formula; symmetry; system; functional; result
AgAuO₄Sc₂; P2/m; temperature: 300, carriers: holes, doping: 19; r2SCAN; "AMSET-calculated p-type mobility at room temperature along the axis with the second-highest mobility 55 cm²/(V s); relative contribution of polar optical phonons to hole scattering in the pure crystal at room temperature 91 %; polar optical phonon scattering rate of holes in the pure crystal at room temperature 33.0 per ps; AMSET-calculated mobility at room temperature for a hole concentration of 10¹⁹ cm⁻³ 56 cm²/(V s); σ (p = 10¹⁹ cm⁻³, 300 K, AMSET) 90 S/cm; best-to-worst-axis S²σ ratio at room temperature from AMSET, at the hole concentration that maximises the best-axis S²σ 10.3"
Cd₁₅Ge₁₆N₃₂Sn; P1; temperature: 300, carriers: holes, doping: 19; r2SCAN; "AMSET-calculated p-type mobility at room temperature along the axis with the second-highest mobility 3 cm²/(V s); relative contribution of polar optical phonons to hole scattering in the pure crystal at room temperature 37 %; polar optical phonon scattering rate of holes in the pure crystal at room temperature 46.8 per ps; AMSET-calculated mobility at room temperature for a hole concentration of 10¹⁹ cm⁻³ 3 cm²/(V s); σ (p = 10¹⁹ cm⁻³, 300 K, AMSET) 5 S/cm; maximum p-type power factor along the best axis at room temperature from AMSET 14.9 μW/(cm K²)"